First-principles data

Pd4Ni2Ge2Si (010) surface (Amm2), 10.9-Å-thick slab; r2SCAN; surface energy: 1.7 J/m2
LiAs (P21/c), neutral H interstitial, supercell size: 32 atoms, chemical potential limit: Li-rich; LDA (remark: doubtful: it includes the strain energy of another functional's geometry); formation energy: 0.8 eV
Cu2Bi2HfO4SeS (Cmcm); MS1 (remark: doubtful: it includes the strain energy of another functional's geometry); energy of mixing from Cu2Bi2HfO4Se2 and Cu2Bi2HfO4S2 in the I4/mmm structure: 2.476 meV/atom
CaMg2Al2N4 (Cm), neutral Ca-on-Mg antisite defect (4-fold site), 27-atom supercell, referenced to the pure elements; HSE06 (remark: doubtful: it includes the strain energy of another functional's geometry); formation energy: 0.9 eV
TiNi4P2 (001) surface (P42/mnm), 8.8-Å-thick slab; SOGGA; density of states within about 0.2 eV of the Fermi level: 0.868 states/eV per atom
LaIrAl (010) surface (Pnma), 8.5-Å-thick slab; HSE06 (remark: doubtful: it includes the strain energy of another functional's geometry); surface energy: 1.2 J/m2
LaRhIn2 (001) surface (Cmcm), 7.9-Å-thick slab; r2SCAN; density of states within about 0.2 eV of the Fermi level: 0.640 states/eV per atom
Cr3Ge (Pm-3n), Ge-site Ga, 1 out of 8; rSCAN; density of states within about 0.4 eV of the Fermi level: 0.721 states/eV per atom